| Formula | Method | Shortest O–Al bond length between adsorbate and surface [Å] | Shortest C–Al bond length between adsorbate and surface [Å] | d_O–C of the adsorbed species [Å] | Longest C-C bond length in the adsorbate [Å] | Longest intra-adsorbate C-F bond length [Å] |
|---|---|---|---|---|---|---|
| CF2CCHC(CF2)O on the (101) face of Al/Cu-terminated θ-CuAl2 | rev-vdW-DF2 | 1.95 | 2.00 | 1.38 | 1.50 | 1.40 |